DFT results

Q: What does LC-ωPBE-D3(BJ)/SMD//B3LYP-D4 give for the aqueous cleavage of the Si-N bond of Si(NH2)2F-NHSiH3 (a cluster model of silicon nitride) by water (helped by NH4⁺) (3 further explicit waters, etchant at 1 mol/L, associative path) (remark: this method missed its lab check)?
A: The ΔG(isolated reactants → adduct IM6) at 25 °C is -49.5 kJ mol⁻¹, the Gibbs energy of the seventh transition state relative to the separated reactants (Si-N breaks, 25 °C) is -26.8 kJ/mol and the G(product complex) − G(separated reactants) at 25 °C is -69.3 kJ mol⁻¹.

Task: estimate the r2SCAN-D4/SMD//B3LYP-D4 result for the HF-facilitated splitting of the Si–N linkage of Si(NH$_{2}$)$_{2}$F-NHSiH$_{3}$ (a molecular model of silicon nitride) by water in aqueous media (3 further explicit waters, etchant at 1 mol/L, associative path) (remark: this method missed its lab check).
Answer: ΔG(isolated reactants → adduct IM6) at 25 °C -64.4 kJ mol⁻¹, Gibbs energy of the seventh transition state relative to the separated reactants (Si-N breaks, 25 °C) -52.7 kJ/mol and G(product complex) − G(separated reactants) at 25 °C -87.2 kJ mol⁻¹